Calculated properties

- the aqueous cleavage of the Si-O bond of SiF-O at a corner of the cage Si4O6, whose other corners bear H (a cluster model of SiO2) by OH⁻, 3 further explicit waters, etchant at 1 mol/L, associative path: PBE0-D3(BJ)/SMD//B3LYP-D4 (remark: this method missed its lab check; the change with temperature is unreliable) log₁₀(k_TST/s⁻¹) per bond (80 °C, [etchant] = 1 M) 5.3
- zinc-blende InAs (F-43m), S on As's site, charge +1, no free-carrier scattering: PBEsol (partly with r2SCAN force constants) + T-matrix and Boltzmann transport (remark: the same calculation in r2SCAN missed its lab check on dopants that give free carriers; the defect's scattering is probably a little low; the host's gap nearly or wholly closes in this functional) number density of defects degrading the 300 K lattice thermal conductivity by 10% 5.3e+19 cm^-3
- GaN, pair made of a Ga vacancy and substitutional F on the N site (V(Ga)–F(N)), charge +2, spin 3/2, about Cs symmetry, nucleus: F with 3 Ga at 2.09 to 2.14 Å, part of the defect, 3.56 Å from the atom with the most spin: r2SCAN on HSE06 geometries (remark: a state with opposed spins is lower; the ground state is unsure; in a test radical the isotropic part was over 25% off the all-electron value) isotropic part of the fluorine-19 hyperfine coupling 0.36 MHz, anisotropic hf coupling A_aniso of ¹⁹F (A∥ = A_iso + 2A_aniso) 2.57 MHz
- hydroxylated alpha-Al₂O₃ (0001) surface with 15.3 bridging OH groups per square nanometre, reaction O-H* + Si(OEt)4 → O-Si(OEt)3* + EtOH (first ligand exchange), 1.37 nm² cell: rev-vdW-DF2//r2SCAN+rVV10 (remark: r2SCAN+rVV10 missed its lab check on barriers; a lower path may exist; the saddle covers only part of the step) activation barrier from the adsorbed state 0.86 eV, ΔE‡ measured from the infinitely separated reactants -0.09 eV, barrier for the back reaction of the adsorbed products 1.30 eV, overall barrier height, largest energy difference between any state and a later, higher one, counting desorption 0.86 eV
- reaction AlH(EtCp)* → AlH* + (EtCp)* on Al/Ni-terminated NiAl(110): rev-vdW-DF2 (remark: this method missed its lab check) forward activation barrier from the adsorbed reactant 1.55 eV
- gaseous MoO(acac)2⁻, quartet, anion of: bis(acetylacetonato)oxomolybdenum: ωB97X-D3(BJ) (remark: a ground state's spin is unsure) charge on the Mo atom from Hirshfeld population analysis (HPA) 0.91 e, Hirshfeld charge of the lone O atom attached to the central Mo atom -0.39 e, Hirshfeld charge on each acetylacetonato ligand -0.76 e, Hirshfeld Nα − Nβ for the Mo atom 0.92, Hirshfeld Nα − Nβ for the terminal O on the central Mo 0.00, Hirshfeld spin population on each acetylacetonato ligand 1.05
- gas-phase reaction Al(C2H5)2Cp → Al(C2H5)(CH2)Cp + CH3: a collision-limit estimate on PBE0-D3(BJ) with Lindemann falloff (remark: not checked against measurements) log₁₀ kub (s⁻¹), upper bound at T = 300 °C and p(N₂) = 100 Pa -11.8
- interstitial F in amorphous In-Zn-O with an In/Zn atomic ratio of 2/1, at a site where it rests at charge -1 as a fluoride ion, with F bonded to In at 2.17 Å, In at 2.19 Å, In at 2.50 Å, Fermi level at the conduction band minimum, against ½F2: HISS (remark: a learned potential made the glass; not checked against measurements; one site in one model) energy required to form the defect in charge state -1 -3.20 eV
- magnesium-doped ZrO₂ in the polar Pca2_1 phase, Mg on 3.12% of cation sites with compensating V_O on 1.56% of O sites, (111) film at -3% biaxial strain, one quasi-random Zr31MgO63 cell, single domain, axis 1 the long one and 3 along the polarization as counted from fluorite: r²SCAN (remark: not checked against measurements) C11 406 GPa, C22 396 GPa, C33 379 GPa, C23 133 GPa, C13 133 GPa, C12 171 GPa
- amorphous-phase Si₃N₄, reaction Si-N + HCl → Si-Cl + H-N of one molecule with one Si-N bond, at one 1.68 Å bond picked as typical, with the attacked Si bonded to 4 N, and the leaving N to 3 Si at angles of 126° and 137° to the bond: r2SCAN+rVV10 (remark: this method missed its lab check on reaction energies; a learned potential made the glass; other bonds change too; the molecule splits at another bond first; the attacked bond doesn't fully break) Gibbs free energy of reaction at 25 °C with each gas at 1 bar 4.19 eV, Gibbs free energy of reaction at 400 °C with each gas at 1 bar 4.83 eV, Gibbs free energy of reaction at 900 °C with each gas at 1 bar 5.66 eV
- α-quartz SiO₂, pair made of H in an interstitial position and substitutional Ge on the Si site (Hᵢ–Ge(Si)), charge -1: r²SCAN (remark: such values missed their lab check) ΔEB(O 1s) w.r.t. perfect bulk (initial-state approx., 1 atom, 1.3 Å from defect center) -1.76 eV, ΔEB(O 1s) w.r.t. perfect bulk (initial-state approx., 1 atom, 1.7 Å from defect center) -2.23 eV, ΔEB(O 1s) w.r.t. perfect bulk (initial-state approx., 1 atom, 1.8 Å from defect center) -2.12 eV, ΔEB(O 1s) w.r.t. perfect bulk (initial-state approx., 1 atom, 2.1 Å from defect center) -1.83 eV, ΔEB(Si 2p) w.r.t. perfect bulk (initial-state approx., 1 atom, 2.9 Å from defect center) -1.25 eV, initial-state ΔEB(Si 2p), defective minus perfect crystal, for a single atom 3.2 Å from the defect centre (lower signed value of 2 site types there) -1.43 eV
- gas-phase reaction Ta(NtBu)(NMe2)3 + NH3 → Ta(NtBu)(NH2)(NMe2)2 + HNMe2: PBE0-D3(BJ) imaginary frequency of the transition state (absolute value) 1242 cm⁻¹, N-H distance of the breaking bond at the TS 1.273 Å, Ta-N distance of the breaking bond at the TS 2.240 Å, internuclear distance of the partially formed N-H bond in the activated complex 1.305 Å, internuclear distance of the partially formed Ta-N bond in the activated complex 2.264 Å